Relaxed structures from a DFT study of S on W's site at the 1/2⟨111⟩ edge dislocation in W (Im-3m)

They can include metastable forms and reference structures, such as a clean host or a free molecule. Learned potentials proposed many of the starting structures, and made any amorphous part.

The defect in the dipole's cell (SW608), relaxed in PBEsol with the first 426 atoms held:
609
Lattice="39.8148 0 0 0.4843 31.2347 -2.5757 0 0 7.7272" pbc="T T T"
W 19.298 15.622 -1.289
W 0.711 15.689 -1.291
W 3.355 15.82 -1.294
W 16.659 15.759 -1.286
W 6.01 15.929 -1.294
W 14.012 15.882 -1.284
W 8.679 15.984 -1.291
W 11.351 15.967 -1.287
W 0.592 20.234 -1.29
W 3.272 20.339 -1.292
W 16.762 20.297 -1.286
W 5.967 20.417 -1.292
W 11.377 20.444 -1.288
W 14.076 20.389 -1.286
W 8.672 20.455 -1.29
W 0.388 24.712 -1.285
W 3.152 24.807 -1.289
W 16.925 24.777 -1.291
W 5.909 24.88 -1.291
W 8.663 24.918 -1.29
W 11.415 24.911 -1.289
W 14.168 24.861 -1.289
W 37.164 28.962 -1.287
W 40.011 29.091 -1.287
W 3.028 29.21 -1.289
W 17.08 29.177 -1.29
W 5.849 29.31 -1.29
W 14.257 29.289 -1.29
W 8.653 29.368 -1.291
W 11.45 29.361 -1.29
W 5.374 9.097 -0.057
W 7.901 9.272 -0.063
W 0.574 0.068 -0.001
W 17.627 0.074 -0.002
W 3.426 0.197 -0.001
W 14.772 0.211 -0.003
W 6.273 0.311 -0.003
W 11.928 0.324 0
W 9.102 0.365 -0.002
W 26.237 4.12 -0.001
W 29.012 4.095 0
W 31.789 4.123 0.001
W 23.455 4.192 0
W 34.573 4.195 0
W 20.657 4.295 0.002
W 37.372 4.295 -0.003
W 0.37 4.408 -0.006
W 17.84 4.415 0.005
W 3.21 4.536 -0.01
W 14.991 4.553 0.006
W 6.105 4.687 -0.01
W 12.079 4.715 -0.001
W 9.093 4.819 0
W 23.569 8.638 -0.002
W 26.292 8.576 -0.002
W 29.019 8.553 -0.001
W 31.748 8.574 0.001
W 34.474 8.634 0.002
W 20.855 8.729 0.001
W 37.193 8.722 -0.002
W 18.154 8.838 0.008
W 39.901 8.827 -0.008
W 2.76 8.949 -0.023
W 15.489 8.968 0.026
W 10.375 9.293 0.041
W 34.39 13.124 0.003
W 37.052 13.234 0.002
W 21.007 13.252 -0.003
W 18.364 13.384 -0.001
W 39.701 13.363 0
W 2.523 13.502 -0.004
W 15.731 13.528 0.002
W 5.157 13.643 -0.005
W 7.801 13.742 -0.004
W 13.098 13.666 0.002
W 10.452 13.753 0
W 39.592 17.923 -0.003
W 2.43 18.047 -0.005
W 5.097 18.148 -0.005
W 15.82 18.071 0.002
W 7.779 18.21 -0.003
W 10.468 18.217 0
W 13.151 18.166 0.002
W 39.41 22.452 0.003
W 2.308 22.552 -0.002
W 5.031 22.632 -0.004
W 15.933 22.578 -0.001
W 7.758 22.681 -0.003
W 10.486 22.687 -0.001
W 13.212 22.651 0
W 39.164 26.873 0.003
W 2.158 26.983 0
W 16.072 27.02 -0.002
W 4.952 27.076 -0.002
W 7.733 27.134 -0.003
W 10.508 27.145 -0.002
W 13.285 27.104 -0.001
W 36.119 31.087 -0.002
W 38.972 31.217 -0.001
W 12.895 9.13 0.063
W 7.845 6.914 1.249
W 25.276 1.925 1.288
W 30.875 1.887 1.288
W 22.458 2.027 1.288
W 33.685 1.962 1.288
W 36.509 2.071 1.286
W 19.623 2.152 1.289
W 39.346 2.193 1.285
W 2.385 2.325 1.284
W 16.77 2.29 1.288
W 13.895 2.44 1.286
W 5.261 2.468 1.286
W 8.141 2.579 1.282
W 11.014 2.568 1.288
W 28.098 6.325 1.287
W 30.85 6.332 1.288
W 22.591 6.436 1.289
W 25.346 6.362 1.287
W 33.605 6.383 1.288
W 19.829 6.534 1.292
W 36.365 6.465 1.286
W 17.058 6.646 1.3
W 39.13 6.564 1.281
W 2.091 6.674 1.271
W 4.908 6.789 1.259
W 14.248 6.765 1.31
W 11.331 6.902 1.325
W 25.418 10.831 1.284
W 28.12 10.79 1.286
W 30.826 10.796 1.288
W 33.528 10.847 1.29
W 22.728 10.913 1.284
W 36.219 10.936 1.29
W 20.054 11.022 1.287
W 38.894 11.047 1.287
W 17.401 11.149 1.293
W 1.731 11.175 1.279
W 4.355 11.326 1.27
W 14.775 11.3 1.302
W 6.958 11.479 1.267
W 9.565 11.543 1.288
W 12.173 11.461 1.306
W 38.766 15.598 1.287
W 1.592 15.734 1.284
W 17.539 15.714 1.289
W 14.896 15.844 1.292
W 4.239 15.86 1.281
W 12.24 15.945 1.29
W 6.899 15.955 1.283
W 9.57 15.986 1.287
W 1.483 20.271 1.284
W 4.169 20.369 1.283
W 6.868 20.435 1.285
W 12.278 20.431 1.289
W 14.973 20.361 1.29
W 9.574 20.457 1.287
W 1.309 24.746 1.289
W 4.072 24.835 1.286
W 15.086 24.836 1.286
W 6.828 24.898 1.285
W 9.58 24.921 1.286
W 12.332 24.899 1.287
W 38.115 29.006 1.289
W 1.141 29.131 1.288
W 18.025 29.135 1.285
W 3.97 29.246 1.286
W 6.786 29.336 1.285
W 12.383 29.343 1.285
W 15.196 29.255 1.286
W 9.586 29.374 1.285
W 3.644 8.994 2.544
W 6.228 9.16 2.504
W 8.746 9.3 2.54
W 18.579 0.028 2.575
W 1.525 0.112 2.575
W 4.377 0.238 2.574
W 15.724 0.166 2.573
W 7.218 0.338 2.571
W 12.874 0.291 2.574
W 10.042 0.362 2.574
W 27.163 4.106 2.575
W 29.937 4.099 2.576
W 32.716 4.143 2.576
W 24.384 4.164 2.575
W 35.505 4.226 2.575
W 21.591 4.258 2.577
W 38.308 4.331 2.572
W 1.313 4.449 2.568
W 18.781 4.373 2.579
W 15.946 4.505 2.583
W 4.167 4.583 2.566
W 7.089 4.737 2.574
W 13.058 4.661 2.581
W 10.076 4.81 2.566
W 24.476 8.614 2.573
W 27.2 8.563 2.574
W 29.928 8.555 2.576
W 32.656 8.59 2.577
W 21.758 8.696 2.575
W 35.381 8.661 2.577
W 19.052 8.8 2.581
W 38.098 8.755 2.572
W 0.982 8.865 2.564
W 16.375 8.921 2.593
W 13.754 9.07 2.625
W 11.222 9.255 2.642
W 21.891 13.211 2.572
W 35.28 13.158 2.579
W 19.244 13.339 2.574
W 37.936 13.276 2.577
W 0.766 13.408 2.574
W 16.608 13.479 2.577
W 3.401 13.55 2.571
W 13.976 13.623 2.578
W 6.037 13.683 2.571
W 11.336 13.732 2.577
W 8.685 13.758 2.573
W 0.66 17.966 2.572
W 16.705 18.033 2.577
W 3.317 18.084 2.57
W 14.043 18.138 2.578
W 5.99 18.174 2.571
W 8.675 18.219 2.573
W 11.364 18.205 2.576
W 0.498 22.487 2.577
W 16.838 22.548 2.574
W 3.215 22.581 2.572
W 14.12 22.63 2.576
W 5.939 22.653 2.572
W 8.667 22.688 2.573
W 11.395 22.68 2.575
W 40.102 26.911 2.577
W 3.09 27.016 2.574
W 17.005 26.986 2.572
W 5.88 27.1 2.573
W 8.658 27.144 2.573
W 11.433 27.137 2.574
W 14.212 27.08 2.574
W 37.07 31.13 2.574
W 20.015 31.216 2.575
W 3.022 6.712 3.841
W 5.87 6.835 3.829
W 5.223 11.382 3.842
W 7.826 11.514 3.846
W 31.81 1.906 3.864
W 23.399 1.989 3.863
W 34.625 1.996 3.863
W 20.57 2.109 3.864
W 37.454 2.111 3.861
W 0.48 2.236 3.86
W 17.724 2.243 3.864
W 3.342 2.372 3.86
W 14.856 2.39 3.862
W 6.223 2.512 3.862
W 11.973 2.532 3.86
W 9.099 2.584 3.859
W 26.263 6.345 3.862
W 29.015 6.322 3.863
W 31.768 6.345 3.864
W 23.51 6.408 3.863
W 34.524 6.407 3.863
W 20.75 6.499 3.866
W 37.286 6.497 3.86
W 0.238 6.599 3.854
W 17.984 6.607 3.872
W 15.193 6.724 3.884
W 8.96 6.919 3.85
W 12.319 6.864 3.899
W 26.318 10.813 3.861
W 29.022 10.786 3.862
W 31.728 10.808 3.864
W 23.624 10.882 3.859
W 34.427 10.874 3.866
W 20.943 10.983 3.861
W 37.113 10.971 3.865
W 18.283 11.105 3.866
W 39.78 11.088 3.86
W 2.609 11.222 3.852
W 15.648 11.246 3.874
W 13.041 11.413 3.883
W 10.437 11.53 3.874
W 37.005 15.508 3.865
W 39.646 15.643 3.862
W 18.419 15.668 3.863
W 2.473 15.778 3.858
W 15.778 15.802 3.867
W 5.124 15.897 3.857
W 13.127 15.916 3.867
W 7.788 15.974 3.86
W 10.46 15.981 3.864
W 39.518 20.195 3.863
W 2.377 20.306 3.859
W 15.868 20.331 3.865
W 5.068 20.395 3.859
W 7.77 20.447 3.861
W 13.178 20.412 3.865
W 10.476 20.453 3.863
W 39.28 24.678 3.868
W 2.231 24.778 3.863
W 16.005 24.808 3.861
W 4.99 24.859 3.861
W 7.746 24.911 3.861
W 10.498 24.919 3.862
W 13.25 24.882 3.862
W 39.063 29.049 3.864
W 18.971 29.092 3.86
W 2.086 29.171 3.863
W 16.137 29.217 3.861
W 4.91 29.28 3.861
W 13.319 29.319 3.861
W 7.72 29.356 3.861
W 10.518 29.371 3.861
W 16.676 0.12 5.149
W 5.325 0.277 5.149
W 13.822 0.253 5.149
W 8.161 0.356 5.148
W 36.438 4.259 5.149
W 39.246 4.369 5.146
W 2.259 4.491 5.142
W 5.133 4.634 5.141
W 11.078 4.768 5.137
W 25.384 8.593 5.149
W 39.001 8.79 5.146
W 1.873 8.905 5.135
W 4.513 9.043 5.108
W 7.064 9.223 5.073
W 20.125 13.295 5.148
W 1.645 13.455 5.149
W 4.278 13.598 5.146
W 6.918 13.717 5.147
W 38.711 17.879 5.149
W 1.544 18.008 5.147
W 4.206 18.118 5.146
W 6.884 18.195 5.147
W 4.122 22.608 5.147
W 6.848 22.669 5.148
W 17.939 26.949 5.147
W 6.806 27.119 5.148
W 9.583 27.148 5.149
W 15.141 27.052 5.149
W 39.438 0.025 5.15
W 2.475 0.155 5.151
W 10.984 0.347 5.151
W 25.311 4.14 5.151
W 28.088 4.098 5.151
W 30.863 4.108 5.152
W 22.524 4.224 5.152
W 33.644 4.167 5.151
W 19.72 4.334 5.154
W 16.896 4.459 5.158
W 14.028 4.606 5.156
W 8.095 4.783 5.159
W 28.11 8.556 5.15
W 30.838 8.562 5.152
W 33.565 8.611 5.153
W 22.663 8.666 5.15
W 36.287 8.69 5.151
W 19.952 8.763 5.154
W 17.263 8.878 5.163
W 14.616 9.017 5.187
W 12.057 9.2 5.225
W 9.556 9.3 5.156
W 36.167 13.195 5.154
W 38.819 13.319 5.152
W 17.486 13.431 5.151
W 14.854 13.577 5.154
W 12.218 13.703 5.154
W 9.568 13.762 5.15
W 17.589 17.992 5.153
W 14.932 18.106 5.154
W 9.572 18.221 5.15
W 12.259 18.189 5.153
W 1.403 22.52 5.151
W 15.027 22.606 5.151
W 9.577 22.69 5.15
W 12.304 22.668 5.151
W 38.225 26.834 5.155
W 1.223 26.947 5.152
W 4.022 27.047 5.15
W 12.358 27.123 5.15
W 35.168 31.045 5.15
W 20.968 31.17 5.151
W 38.021 31.173 5.15
W 29.943 1.875 6.44
W 32.746 1.932 6.439
W 24.338 1.955 6.439
W 35.567 2.032 6.438
W 21.515 2.067 6.44
W 18.675 2.197 6.44
W 38.399 2.151 6.436
W 1.431 2.28 6.436
W 15.814 2.339 6.439
W 4.301 2.42 6.437
W 12.933 2.49 6.436
W 7.182 2.55 6.436
W 10.057 2.582 6.439
W 27.181 6.332 6.438
W 29.933 6.325 6.439
W 24.428 6.383 6.439
W 32.686 6.362 6.44
W 35.444 6.435 6.438
W 21.671 6.467 6.441
W 38.208 6.53 6.435
W 1.163 6.636 6.426
W 18.907 6.569 6.446
W 3.961 6.749 6.413
W 6.849 6.882 6.393
W 27.219 10.799 6.437
W 29.924 10.788 6.439
W 32.629 10.825 6.441
W 21.835 10.947 6.436
W 24.52 10.855 6.435
W 35.324 10.903 6.442
W 38.005 11.008 6.439
W 0.849 11.131 6.433
W 19.167 11.063 6.44
W 16.523 11.196 6.447
W 3.483 11.273 6.424
W 6.089 11.435 6.417
W 8.694 11.537 6.429
W 37.886 15.553 6.44
W 16.128 6.685 6.456
W 13.293 6.811 6.466
W 10.273 6.922 6.451
W 13.906 11.357 6.457
W 11.304 11.501 6.455
W 27.284 19.71 -1.313
W 29.868 19.67 -1.269
W 32.463 19.842 -1.271
W 24.686 19.862 -1.325
W 22.074 20.041 -1.307
W 35.083 19.988 -1.276
W 37.732 20.117 -1.285
W 19.429 20.183 -1.294
W 25.346 24.386 -1.32
W 31.784 24.369 -1.252
W 22.497 24.549 -1.31
W 34.643 24.493 -1.262
W 37.429 24.602 -1.277
W 19.699 24.674 -1.298
W 25.684 28.733 -1.283
W 28.56 28.664 -1.279
W 31.435 28.714 -1.285
W 34.31 28.834 -1.285
W 22.8 28.889 -1.288
W 19.929 29.042 -1.29
W 28.778 24.4 -1.227
W 26.498 21.986 -0.064
W 23.972 22.206 -0.06
W 29.026 13.02 -0.001
W 23.662 13.131 -0.007
W 26.339 13.05 -0.005
W 31.714 13.051 0.002
W 26.378 17.533 -0.02
W 29.026 17.465 0.005
W 31.668 17.535 0.008
W 23.738 17.654 -0.012
W 34.303 17.664 0.003
W 21.107 17.809 -0.007
W 36.942 17.796 0.001
W 18.47 17.949 0
W 28.968 21.932 0.038
W 34.034 22.214 0.032
W 36.699 22.339 0.014
W 21.336 22.363 -0.021
W 18.648 22.482 -0.006
W 27.577 26.449 0.017
W 30.58 26.5 0.013
W 24.609 26.607 -0.003
W 33.488 26.625 0.013
W 21.724 26.773 -0.006
W 36.345 26.752 0.01
W 18.883 26.909 -0.005
W 27.613 30.892 0.003
W 30.439 30.894 0.004
W 24.78 30.98 -0.001
W 33.277 30.974 0.001
W 21.928 31.116 0
W 31.462 22.04 0.064
W 28.076 1.872 1.289
W 25.465 15.313 1.279
W 28.135 15.255 1.285
W 30.81 15.27 1.291
W 22.814 15.434 1.279
W 33.471 15.355 1.293
W 36.12 15.472 1.29
W 20.176 15.574 1.285
W 28.141 19.684 1.281
W 30.743 19.741 1.309
W 25.535 19.804 1.257
W 33.34 19.886 1.309
W 22.938 19.982 1.265
W 35.965 20.032 1.299
W 20.311 20.138 1.279
W 38.621 20.157 1.29
W 17.653 20.261 1.288
W 29.8 24.323 1.339
W 26.337 24.357 1.262
W 32.747 24.417 1.317
W 23.437 24.503 1.27
W 35.575 24.53 1.311
W 20.626 24.635 1.274
W 38.356 24.638 1.295
W 17.851 24.745 1.283
W 26.641 28.696 1.294
W 29.514 28.658 1.295
W 23.764 28.832 1.29
W 32.395 28.752 1.292
W 35.265 28.877 1.291
W 20.885 28.993 1.287
W 27.333 21.96 2.508
W 24.83 22.13 2.506
W 22.228 22.315 2.549
W 27.234 13.033 2.572
W 29.923 13.024 2.575
W 24.553 13.101 2.569
W 32.609 13.071 2.579
W 27.249 17.486 2.563
W 29.899 17.497 2.586
W 24.614 17.601 2.561
W 32.546 17.578 2.582
W 35.183 17.708 2.581
W 21.984 17.758 2.568
W 37.823 17.839 2.576
W 19.35 17.904 2.574
W 29.782 21.939 2.621
W 32.293 22.117 2.646
W 34.912 22.258 2.605
W 19.548 22.445 2.567
W 37.597 22.376 2.587
W 28.566 26.419 2.589
W 25.595 26.538 2.586
W 31.553 26.535 2.589
W 22.68 26.72 2.572
W 34.444 26.667 2.588
W 37.287 26.792 2.583
W 19.825 26.868 2.57
W 25.726 30.941 2.576
W 28.556 30.881 2.578
W 31.384 30.914 2.577
W 34.226 31.011 2.576
W 22.88 31.068 2.577
W 26.424 19.736 3.83
W 23.815 19.925 3.839
W 24.396 24.439 3.845
W 21.555 24.593 3.848
W 26.211 1.897 3.865
W 29.009 1.871 3.865
W 26.355 15.284 3.856
W 29.026 15.252 3.862
W 31.696 15.296 3.864
W 23.697 15.39 3.855
W 34.355 15.393 3.867
W 21.055 15.527 3.859
W 29 19.706 3.879
W 31.593 19.796 3.895
W 34.201 19.943 3.883
W 21.194 20.092 3.851
W 36.846 20.076 3.872
W 18.543 20.223 3.862
W 27.389 24.29 3.887
W 30.824 24.33 3.917
W 33.696 24.457 3.898
W 36.503 24.564 3.88
W 18.776 24.711 3.857
W 27.6 28.669 3.866
W 30.478 28.686 3.863
W 24.724 28.78 3.868
W 33.354 28.79 3.867
W 21.841 28.942 3.864
W 36.218 28.92 3.866
W 25.783 22.045 5.035
W 28.13 13.023 5.149
W 25.445 13.073 5.146
W 22.776 13.17 5.146
W 28.138 17.474 5.145
W 25.489 17.551 5.138
W 22.859 17.706 5.141
W 20.229 17.858 5.148
W 23.124 22.262 5.11
W 20.452 22.406 5.138
W 17.746 22.517 5.147
W 29.576 26.474 5.138
W 23.642 26.665 5.146
W 20.771 26.822 5.145
W 30.82 13.034 5.152
W 33.5 13.099 5.154
W 30.791 17.498 5.153
W 33.427 17.619 5.156
W 36.063 17.752 5.154
W 30.403 22.005 5.237
W 33.109 22.174 5.2
W 35.789 22.3 5.171
W 38.497 22.414 5.158
W 26.585 26.485 5.17
W 32.523 26.579 5.168
W 35.397 26.711 5.163
W 26.672 30.912 5.152
W 29.496 30.883 5.155
W 32.329 30.942 5.153
W 23.831 31.023 5.152
S 28.07 22.397 5.47
W 27.144 1.881 6.44
W 27.246 15.268 6.433
W 29.919 15.254 6.44
W 32.585 15.322 6.443
W 24.583 15.353 6.432
W 35.238 15.431 6.442
W 21.934 15.481 6.433
